Crystal; Symmetry; Functional; Result
Y₃Ag₃Ga₈; Immm, #71; DFT (r2SCAN); bulk modulus 88 GPa
Zr₅Mo; C2/m, #12; DFT (r2SCAN); "elastic constant (C11) 156 GPa; elastic constant (C12) 65.2 GPa; elastic constant (C13) 66.9 GPa; elastic constant (C22) 180 GPa; elastic constant (C23) 70.5 GPa; elastic constant (C33) 145 GPa"
Co₄Ni; I4/m, #87; DFT (r2SCAN); "wavelength (dip in reflectance) 480 nm; reflectance (dip in reflectance) 57 %"
FrLiZnPo2; I-4m2; r2SCAN+rVV10 shifted to the HSE06 gap; "refractive index at long wavelengths 2.65; electronic permittivity 7.04; refractive index at 589 nm 2.96; birefringence at long wavelengths 0.055; birefringence at 589 nm 0.137; onset of direct absorption at 1 per μm 1.41 eV"
Y₂MgZn₃Ga₄; P-4m2, #115; DFT (r2SCAN); "interband ε2 (3 eV) 18; interband ε2 (5 eV) 7.1"
Cu₄MnCl₆F; F-43m, #216; r2SCAN+U; net magnetic moment 0.33 μB/atom
Hf₄CoP; P4/mcc, #124; DFT (r2SCAN); bulk modulus 145 GPa
B2 ErZn; Pm-3m; DFT (r2SCAN); "mean Bader basin volume (Er) 17.9 Å³; mean Bader basin volume (Zn) 25.3 Å³"